First-principles data

## cubic AgCu3O2 (111) (I4132, no. 214)
r2SCAN+U results
ionization potential (IP): 5.05 eV

## monoclinic tantalum triselenide (P21/m, no. 11)
optB86b-vdW results
mass per unit volume: 8.12 g/cc
energy relative to competing phases: 37 meV atom⁻¹
density of states at the Fermi level: 0.26 per eV per atom

## delafossite CuAlO2 (R-3m)
HSE06 hybrid DFT results
ΔEf: -2.19 eV atom⁻¹

## trigonal ordered MoGa0.75Al4.25 (P321, no. 150)
r2SCAN meta-GGA results
B0: 132 GPa

## Mg18O17(O2) (P-3m1), temperature: 300
Boltzmann equation in r2SCAN results
lattice thermal conductivity (κxx + κyy + κzz)/3 at 300 K (r2SCAN, BTE): 30.40 W/m-K
mean relative phonon linewidth at 300 K (r2SCAN): 0.8 %
off-diagonal fraction κOD/κL at 300 K (BTE, r2SCAN): 8.08 %

## tetragonal MgZn2BeS4 (I-42m, no. 121)
r2SCANh results
calculated lowest direct bandgap: 4.24 eV
mass per unit volume: 3.22 g/cc
energy relative to competing phases: 30 meV atom⁻¹

## cubic CsIn3F6 (Fm-3m, no. 225)
r2SCAN+rVV10 results
ΔEf: -2.35 eV atom⁻¹

## rhombohedral NiMnAl2O6 (10-14) (R3, no. 146)
r2SCAN+U results
remark: may be polar
surface formation energy: 1.90 J/m2

## rhombohedral LiCuH2 (R-3m, no. 166)
r2SCAN meta-GGA results
cell volume per atom: 8.8 Å^3/atom

## hexagonal InMo3S3 (P63/m, no. 176)
r2SCAN meta-GGA results
net spin moment: 0.00 μB/atom

## monoclinic Sr4Sb2Se (22-1) (Cc, no. 9)
r2SCAN+rVV10 results
surface formation energy: 0.71 J/m2

## tetragonal MgInAlS4 (I-4, no. 82)
r2SCAN meta-GGA results
shear elastic modulus: 20 GPa